DFT results

Sn at the Mo(110)/TaN(0001) coincidence interface with Ta-terminated WC-type TaN, most favorable segregation site, 1 solute per 1.05 nm², supercell with 15:14 surface cells, rotation angle 0.4°, in-plane strains in TaN of 1.4% and -0.7%
functional: r2SCAN
remark: an idealized interface, with no sites tried inside the TaN
shortest Sn–Mo interatomic distance involving the solute: 2.77 Å
shortest Sn–Ta interatomic distance involving the solute: 2.79 Å
Bader charge on the Sn solute atom: -0.34 e
Voronoi polyhedral volume of the Sn solute atom: 17.1 Å3